DFT results

formula; symmetry; theory; remark; energy of formation [eV/atom]
Ga6N2P2SbAs; P1; LDA; doubtful: it includes the strain energy of another functional's geometry; -0.3
GaAuLaCd; F4̄3m; GGA-PBEsol; -; -0.5
Mg2Ni3PdAl2; I4mm; r²SCAN; -; -0.5
VSiGe; P3₂12; r²SCAN; -; -0.3
Al₄PdRu₃; Pmmm; GGA-PBEsol; -; -0.8
Ag₃Li; Pm3̄m; GGA-PBEsol; -; -0.1
Mg2LuAg; F-43m; HSE; doubtful: it includes the strain energy of another functional's geometry; -0.1
ordered Cs₀.₅Rb₀.₅Li₂Bi; Pmm2; GGA-PBEsol; -; -0.5